First-principles data

HSE06 ΔSCF on r2SCAN+rVV10 geometries run on hydroxylated bixbyite In2O3(111), with 3.4 bridging OH per nm², surface In atom (bonded to 5 O, and to O of the adsorbate; 1.4 Å below the adsorbate-free surface's top heavy atom; one of 2 alike) beside the adsorbed product of the step OH* + AcOH → OAc* + H2O, coverage 0.56 per nm² (remark: the product may have lower forms) finished: core-level In 3d5/2 binding-energy shift (relative to the substrate's own line) = 0.12 eV